{"compound": "GeSi3", "space_group": "R3m", "system": "(0001) biaxial strain, ε = +2%", "method": "DFT (r2SCAN)", "energy relative to the unstrained cell [meV/atom]": 10.95, "mean in-plane stress, positive in tension [GPa]": 4.088}